Simulation summary

ordered W<sub>0.5</sub>Mo<sub>0.5</sub>SSe in P3m1, neutral Se-on-Mo antisite (Se<sub>Mo</sub>), biaxial ε<sub>∥</sub> = -1.5% on (0001), 24 atoms/cell; HSEsol; calculated gap between filled and empty levels: 0.386 eV
ordered NbAs<sub>0.5</sub>P<sub>0.5</sub> in P1, Mo incorporated on the Nb sublattice (Mo<sub>Nb</sub>) (site 2 of 4), 1 in every 12 substituted; GGA-PBEsol; calculated gap between filled and empty levels: 0.000 eV
InGaAlP<sub>3</sub> in P3m1, Ge incorporated on the In sublattice (Ge<sub>In</sub>), 1 in every 4 substituted; PBE0; calculated gap between filled and empty levels: 0.000 eV
Al<sub>3</sub>NPAs in P3m1, Te incorporated on the P sublattice (Te<sub>P</sub>), 1 in every 4 substituted; HSEsol (remark: doubtful: the step to a band edge, which was taken from another method's bands, may not hold here); calculated gap between filled and empty levels: 0.000 eV
CdHg2Zn3Te6 in P3m1, neutral Hg vacancy (site 1 of 2), 36-atom cell; DFT-LDA; calculated gap between filled and empty levels: 0.000 eV; calculated widest gap near the Fermi level: 0.306 eV
ordered RuGe<sub>0.25</sub>Si<sub>0.75</sub> in R3, Al incorporated on the Ge sublattice (Al<sub>Ge</sub>), 1 in every 4 substituted; GGA-PBEsol; calculated gap between filled and empty levels: 0.000 eV
Ga8Te2Se3S3 in P3m1, Fe substituting for Ga (site 2 of 8), 1 in 24; PBE+D3(BJ) (remark: doubtful: the moment doesn't fit the electron count, so bands are partly filled on this k-mesh); calculated gap between filled and empty levels: 0.000 eV
NbSe<sub>2</sub> (niobium diselenide), neutral Se vacancy (V<sub>Se</sub>) in a sheet, 36 atoms/cell; GGA-PBEsol; calculated gap between filled and empty levels: 0.000 eV
MgCd4SSe4 in Imm2, As substituting for Se (site 2 of 4), 25% As; GGA-PBE; calculated gap between filled and empty levels: 0.000 eV
Cu<sub>2</sub>PtWO<sub>6</sub> in R-3; GGA-PBEsol; calculated gap between filled and empty levels: 0.141 eV
Cd2HgSeTe2 in Imm2, P substituting for Te (next to 2 Cd and 2 Hg), 1 in 10; GGA-PBE; calculated gap between filled and empty levels: 0.000 eV
ZnSnAs<sub>2</sub> (zinc tin arsenide) in P-4m2, Bi incorporated on the Zn sublattice (Bi<sub>Zn</sub>), 1 in every 8 substituted; PBEsol+D3; calculated gap between filled and empty levels: 0.000 eV